Calculations on an In atom (neighbours O at 2.03, 2.05, 2.14, 2.16 and 2.62 Å; nearest metal Zn at 3.12 Å; 4.28 Å from the defect) at an O vacancy (charge +1; the missing O was bonded to 2 Ga and 1 Zn; nearest metals Ga at 1.9 Å, Zn at 2.6 Å, Ga at 2.9 Å, Zn at 3.1 Å and Zn at 3.2 Å) in amorphous phase of In-Ga-Zn-O with 1:1:2 cation stoichiometry with LAK on r2SCAN geometries (remark: not checked against measurements; a learned potential made the glass; the isotropic part lacks core polarization; this form is never the stable one in HSE06) yield a Fermi contact term for ¹¹⁵In of 44.4 MHz, a ¹¹⁵In hyperfine interaction along the principal axis of weakest coupling of 42.4 MHz, an intermediate-magnitude principal value of the ¹¹⁵In hyperfine tensor of 43.1 MHz and a principal hyperfine parameter Aii of ¹¹⁵In (largest in magnitude) of 47.6 MHz. With HSE06 on r2SCAN geometries, we obtain for an In atom (neighbours O at 2.09, 2.10, 2.14, 2.21 and 2.22 Å; nearest metal Ga at 2.99 Å; 3.76 Å from the defect) at an O vacancy holding one H (charge 0; as H on metal; the missing O was bonded to 1 In, 1 Ga and 1 Zn; nearest metals In at 1.7 Å, Zn at 2.2 Å, Zn at 3.2 Å, In at 3.4 Å and Ga at 3.4 Å) in low-density a-InGaZnO4 (ρ = 4.75 g/cm³) (remark: not checked against measurements; a learned potential made the glass; this method's Ga and In couplings were 30 to 70% too small in two measured radicals; the isotropic part lacks core polarization; this form is never the stable one in HSE06) a Fermi contact term for ¹¹⁵In of 106 MHz, a ¹¹⁵In hyperfine interaction along the principal axis of weakest coupling of 103 MHz, an intermediate-magnitude principal value of the ¹¹⁵In hyperfine tensor of 104 MHz and a principal hyperfine parameter Aii of ¹¹⁵In (largest in magnitude) of 112 MHz. With LAK on r2SCAN geometries, we obtain for an In atom (neighbours O at 2.16, 2.18, 2.25, 2.26 and 2.29 Å; nearest metal Ga at 3.03 Å; 1.85 Å from the defect) with the most spin in its sphere at an O vacancy (charge +1; the missing O was bonded to 2 In and 1 Ga; nearest metals In at 1.9 Å, In at 2.0 Å, Ga at 2.8 Å, In at 3.2 Å and In at 4.0 Å) in amorphous phase of In-Ga-Zn-O with 4:1:1 cation stoichiometry (remark: not checked against measurements; a learned potential made the glass; it may ionize in a larger cell; the isotropic part lacks core polarization; this form is never the stable one in HSE06) a Fermi contact term for ¹¹⁵In of 2258 MHz, a ¹¹⁵In hyperfine interaction along the principal axis of weakest coupling of 2198 MHz, an intermediate-magnitude principal value of the ¹¹⁵In hyperfine tensor of 2204 MHz and a principal hyperfine parameter Aii of ¹¹⁵In (largest in magnitude) of 2371 MHz. Calculations on an In atom (neighbours O at 2.11, 2.13, 2.18, 2.22, 2.25 and 2.33 Å; nearest metal Zn at 2.98 Å; 5.38 Å from the defect) at an O vacancy (charge +1; the missing O was bonded to 1 In and 2 Zn; nearest metals Zn at 1.7 Å, Zn at 1.9 Å, In at 2.4 Å, In at 3.4 Å and Zn at 3.6 Å) in amorphous In-Zn-O with In:Zn = 1:1 with LAK on r2SCAN geometries (remark: not checked against measurements; a learned potential made the glass; it may ionize in a larger cell; the isotropic part lacks core polarization; this form is never the stable one in HSE06) yield a Fermi contact term for ¹¹⁵In of 70.5 MHz, a ¹¹⁵In hyperfine interaction along the principal axis of weakest coupling of 68.0 MHz, an intermediate-magnitude principal value of the ¹¹⁵In hyperfine tensor of 68.3 MHz and a principal hyperfine parameter Aii of ¹¹⁵In (largest in magnitude) of 75.1 MHz. Calculations on an In atom (neighbours O at 2.06, 2.07, 2.10 and 2.13 Å; nearest metal Ga at 3.27 Å; 4.16 Å from the defect) at an O vacancy (charge +1; the missing O was bonded to 1 In, 1 Ga and 1 Zn; nearest metals In at 2.0 Å, Ga at 2.1 Å, Zn at 2.2 Å, Ga at 3.3 Å and Ga at 3.7 Å) in amorphous In-Ga-Zn oxide (In:Ga:Zn = 1:4:1) with LAK on r2SCAN geometries (remark: not checked against measurements; a learned potential made the glass; the isotropic part lacks core polarization; this form is never the stable one in HSE06) yield a Fermi contact term for ¹¹⁵In of 26.5 MHz, a ¹¹⁵In hyperfine interaction along the principal axis of weakest coupling of 26.2 MHz, an intermediate-magnitude principal value of the ¹¹⁵In hyperfine tensor of 26.3 MHz and a principal hyperfine parameter Aii of ¹¹⁵In (largest in magnitude) of 27.1 MHz. With r2SCAN, we obtain for an In atom (neighbours O at 2.06, 2.11, 2.14, 2.23, 2.29 and 2.40 Å; nearest metal Ga at 2.99 Å; 5.51 Å from the defect) at an O vacancy (charge +1; the missing O was bonded to 2 In and 1 Ga; nearest metals In at 2.0 Å, Ga at 3.1 Å, In at 3.1 Å, Ga at 3.2 Å and Ga at 3.2 Å) in amorphous In-Ga oxide (In:Ga = 1:1) (remark: not checked against measurements; a learned potential made the glass; this method's Ga and In couplings were 30 to 70% too small in two measured radicals; the isotropic part lacks core polarization; this form is never the stable one in HSE06) a Fermi contact term for ¹¹⁵In of 53.3 MHz, a ¹¹⁵In hyperfine interaction along the principal axis of weakest coupling of 51.7 MHz, an intermediate-magnitude principal value of the ¹¹⁵In hyperfine tensor of 52.1 MHz and a principal hyperfine parameter Aii of ¹¹⁵In (largest in magnitude) of 56.2 MHz. With r2SCAN, we obtain for an In atom (neighbours O at 2.07, 2.07, 2.09, 2.21 and 2.41 Å; nearest metal Zn at 2.89 Å; 4.46 Å from the defect) at an O vacancy (charge +1; the missing O was bonded to 1 In and 3 Zn; nearest metals Zn at 1.6 Å, Zn at 1.9 Å, In at 2.5 Å, Zn at 3.2 Å and Zn at 3.5 Å) in amorphous phase of In-Ga-Zn-O with 2:1:2 cation stoichiometry (remark: not checked against measurements; a learned potential made the glass; this method's Ga and In couplings were 30 to 70% too small in two measured radicals; the isotropic part lacks core polarization; this form is never the stable one in HSE06) a Fermi contact term for ¹¹⁵In of 80.5 MHz, a ¹¹⁵In hyperfine interaction along the principal axis of weakest coupling of 79.3 MHz, an intermediate-magnitude principal value of the ¹¹⁵In hyperfine tensor of 79.4 MHz and a principal hyperfine parameter Aii of ¹¹⁵In (largest in magnitude) of 82.6 MHz. Calculations on an In atom (neighbours O at 2.04, 2.06, 2.11 and 2.18 Å; nearest metal Ga at 3.06 Å; 2.29 Å from the defect) at an O vacancy (charge +1; the missing O was bonded to 2 In, 1 Ga and 1 Zn; nearest metals Ga at 1.6 Å, In at 2.2 Å, In at 2.3 Å, Zn at 2.6 Å and Ga at 3.2 Å) in amorphous In-Ga-Zn oxide (In:Ga:Zn = 3:1:1) with r2SCAN (remark: not checked against measurements; a learned potential made the glass; the structure isn't a minimum in HSE06; it may ionize in a larger cell; this method's Ga and In couplings were 30 to 70% too small in two measured radicals; the isotropic part lacks core polarization; this form is never the stable one in HSE06) yield a Fermi contact term for ¹¹⁵In of 247 MHz, a ¹¹⁵In hyperfine interaction along the principal axis of weakest coupling of 240 MHz, an intermediate-magnitude principal value of the ¹¹⁵In hyperfine tensor of 242 MHz and a principal hyperfine parameter Aii of ¹¹⁵In (largest in magnitude) of 258 MHz. With r2SCAN, we obtain for an In atom (neighbours O at 2.09, 2.13, 2.19, 2.29, 2.45 and 2.54 Å; nearest metal Zn at 2.98 Å; 5.24 Å from the defect) at an O vacancy (charge +1; the missing O was bonded to 1 In and 3 Zn; nearest metals In at 2.0 Å, Zn at 2.4 Å, Zn at 2.5 Å, Zn at 2.7 Å and Zn at 3.7 Å) in amorphous phase of In-Ga-Zn-O with 5:1:6 cation stoichiometry (remark: not checked against measurements; a learned potential made the glass; this method's Ga and In couplings were 30 to 70% too small in two measured radicals; the isotropic part lacks core polarization; this form is never the stable one in HSE06) a Fermi contact term for ¹¹⁵In of 40.9 MHz, a ¹¹⁵In hyperfine interaction along the principal axis of weakest coupling of 39.1 MHz, an intermediate-magnitude principal value of the ¹¹⁵In hyperfine tensor of 39.3 MHz and a principal hyperfine parameter Aii of ¹¹⁵In (largest in magnitude) of 44.3 MHz. With r2SCAN, we obtain for an In atom (neighbours O at 2.03, 2.12, 2.20, 2.22 and 2.25 Å; nearest metal Zn at 3.14 Å; 2.03 Å from the defect) at an O vacancy holding one H (charge 0; as H on metal; the missing O was bonded to 2 In, 1 Ga and 1 Zn; nearest metals In at 2.0 Å, In at 2.0 Å, In at 2.6 Å, In at 3.3 Å and Ga at 3.5 Å) in amorphous phase of In-Ga-Zn-O with 5:1:3 cation stoichiometry (remark: not checked against measurements; a learned potential made the glass; the structure isn't a minimum in HSE06; it may ionize in a larger cell; this method's Ga and In couplings were 30 to 70% too small in two measured radicals; the isotropic part lacks core polarization; this form is never the stable one in HSE06) a Fermi contact term for ¹¹⁵In of 933 MHz, a ¹¹⁵In hyperfine interaction along the principal axis of weakest coupling of 899 MHz, an intermediate-magnitude principal value of the ¹¹⁵In hyperfine tensor of 903 MHz and a principal hyperfine parameter Aii of ¹¹⁵In (largest in magnitude) of 997 MHz.